Simulation summary

[DFT-r2SCAN] Ga8SnGeO16 (P-1): hole mass (harmonic mean over directions) = 3.252 m_e
[DFT-r2SCAN] NiTl₂LiF₆ (Fm-3m): net magnetic moment = 0.00 μB per atom